DFT results

DFT-r2SCAN run on SrCaSb in I4/mmm, element: F finished: mean binding energy of fluorine in the interstices = 6.22 eV per atom, volume increase of the F-filled structure relative to the unfilled host = 6.0 %, energy of the F-filled structure relative to competing phases = -10 meV atom⁻¹, average binding energy E_b of the fluorine filling the structure = 6.22 eV, unsigned volume change on fluorine uptake, per atom taken up = 6.3 Å^3